Relaxed structures from a DFT study of SiH3N(CH3)2 adsorbed on Ni/Si-terminated NiSi(111) precovered with 1.3 iPr-amd per nm²

They can include metastable forms and reference structures, such as a clean host or a free molecule. Learned potentials proposed many of the starting structures, and made any amorphous part.

A slab (C18H43N5Ni56Si65), relaxed in rev-vdW-DF2 with the first 68 atoms held:
187
Lattice="12.7812 0 0 -2.3901 12.0786 0 0 0 30" pbc="T T F"
Si 12.391 1.375 6
Si 5.402 4.395 6
Si 11.195 7.415 6
Si 4.207 10.434 6
Ni 7.761 0.351 6.214
Ni 0.773 3.371 6.214
Ni 6.566 6.391 6.214
Ni -0.422 9.41 6.214
Si 2.795 2.331 6.349
Si 8.588 5.351 6.349
Si 1.6 8.37 6.349
Si 7.393 11.39 6.349
Si 8.068 2.721 6.425
Si 1.08 5.741 6.425
Si 6.873 8.76 6.425
Si -0.115 11.78 6.425
Ni 10.09 1.681 6.56
Ni 3.102 4.701 6.56
Ni 8.895 7.721 6.56
Ni 1.907 10.74 6.56
Si 5.46 0.657 6.774
Si 11.253 3.677 6.774
Si 4.265 6.697 6.774
Si 10.058 9.716 6.774
Ni 4.741 2.824 7.511
Ni 10.534 5.844 7.511
Ni 3.546 8.863 7.511
Ni 9.339 11.883 7.511
Ni 1.213 1.257 7.78
Ni 7.007 4.277 7.78
Ni 0.018 7.296 7.78
Ni 5.811 10.316 7.78
Si 7.483 0.404 8.517
Si 0.494 3.424 8.517
Si 6.288 6.443 8.517
Si -0.701 9.463 8.517
Ni 8.646 2.4 8.731
Ni 1.658 5.42 8.731
Ni 7.451 8.439 8.731
Ni 0.463 11.459 8.731
Si 10.668 1.36 8.866
Si 3.16 1.75 8.942
Si 3.68 4.379 8.866
Si 8.953 4.77 8.942
Si 9.473 7.399 8.866
Si 1.965 7.789 8.942
Si 2.485 10.419 8.866
Si 7.758 10.809 8.942
Ni 5.182 0.71 9.077
Ni 10.975 3.73 9.077
Ni 3.987 6.749 9.077
Ni 9.78 9.769 9.077
Si 6.345 2.706 9.291
Si -0.643 5.725 9.291
Si 5.15 8.745 9.291
Si -1.838 11.765 9.291
Ni -0.167 1.853 10.028
Ni 5.627 4.873 10.028
Ni -1.362 7.892 10.028
Ni 4.432 10.912 10.028
Ni 9.087 0.286 10.296
Ni 2.099 3.305 10.296
Ni 7.892 6.325 10.296
Ni 0.903 9.345 10.296
Si 8.368 2.453 11.033
Si 1.38 5.472 11.033
Si 7.173 8.492 11.033
Si 0.185 11.512 11.033
Ni 3.735 1.42 11.212
Ni 9.518 4.439 11.215
Ni 8.321 10.497 11.237
Ni 2.507 7.482 11.262
Si 5.778 0.392 11.4
Si 11.545 3.386 11.404
Si 4.527 6.393 11.418
Si 10.355 9.439 11.412
Si 2.832 9.86 11.439
Si 11.023 0.787 11.47
Si 4.019 3.794 11.506
Ni -0.963 5.752 11.529
Si 9.81 6.825 11.472
Ni 4.828 8.764 11.53
Ni 6.053 2.753 11.575
Ni -2.126 11.806 11.591
Si 1.443 1.731 11.794
Si 7.232 4.746 11.794
Si 0.21 7.763 11.879
Si 6.02 10.772 11.858
Ni 0.713 3.921 12.529
Ni 6.492 6.922 12.518
Ni 7.709 0.917 12.605
Ni -0.499 9.978 12.622
Ni 9.95 2.378 12.844
Ni 8.728 8.387 12.849
Ni 1.776 11.43 12.83
Ni 2.938 5.377 12.876
Si 3.423 1.42 13.581
Si 9.211 4.439 13.595
Si 2.244 7.467 13.646
Si 8.09 10.504 13.598
Ni 11.518 0.517 13.708
Ni 4.514 3.515 13.735
Ni 10.312 6.53 13.689
Ni 3.337 9.546 13.66
Si -0.501 5.436 13.824
Si 5.243 8.395 13.82
Si 6.445 2.39 13.94
Si 3.747 11.898 13.949
Ni 1.066 1.655 13.993
Si 11.912 2.887 13.994
Ni 6.851 4.668 13.99
Si 4.906 5.881 14.036
Si 10.669 8.902 13.984
Si -1.733 11.46 13.973
Ni 5.769 10.74 14.147
Ni -0.068 7.779 14.182
Si 9.309 0.672 14.267
Si 2.293 3.571 14.291
Si 8.083 6.586 14.277
Si 1.142 9.743 14.279
H 9.283 2.877 15.737
H 1.22 12.016 15.671
H 6.358 8.688 15.869
N 9.049 0.883 16.056
H -1.094 6.2 16.13
N 0.909 10.041 16.054
N 6.197 10.706 16.129
N -0.048 7.944 16.191
H 1.247 5.606 16.531
C 9.197 2.244 16.638
H 3.339 11.188 16.644
C 1.169 11.407 16.591
C 6.323 9.362 16.748
H 7.038 2.505 16.791
C 0.434 9.001 16.807
C 6.504 11.812 16.777
H 11.35 2.025 16.909
C -0.556 6.754 16.917
H 4.187 9.016 16.881
H 8.49 9.512 16.903
H -0.957 11.761 16.923
C 2.53 11.59 17.272
H 5.104 0.59 17.408
H 2.497 1.015 17.407
C 10.49 2.472 17.43
C 7.945 2.747 17.364
H 7.996 3.844 17.445
C 0.575 5.829 17.375
C 0.008 11.997 17.399
H 10.671 3.557 17.502
H 7.797 7.987 17.496
C 5.077 8.934 17.525
C 7.648 9.078 17.468
H 10.465 7.812 17.64
H 0.156 4.875 17.732
H 5.181 7.88 17.827
C 11.15 7.02 17.979
H 10.553 6.102 18.103
H 1.182 6.256 18.188
C 0.513 9.098 18.312
H 2.597 11.114 18.262
C 6.732 11.848 18.266
H 7.836 2.345 18.383
H 4.904 9.535 18.431
H -0.013 11.654 18.442
H 10.447 2.075 18.454
H 7.688 9.445 18.502
H 7.81 11.81 18.485
H 1.288 9.8 18.623
H 8.728 0.693 18.697
H 0.749 8.123 18.747
H -0.445 9.432 18.734
H 6.245 11.006 18.763
H -1.237 7.289 18.967
H 6.464 0.081 20.046
H 3.893 0.336 20.312
C 6.519 0.41 21.104
H 6.644 1.509 21.102
C 4.113 0.636 21.357
H 4.189 1.739 21.374
H 5.031 12.049 21.553
N 5.339 0.037 21.866
H 2.613 9.41 21.871
H 3.256 0.349 21.983
Si 2.893 10.619 22.727
H 4.225 10.415 23.369
H 1.804 10.705 23.741
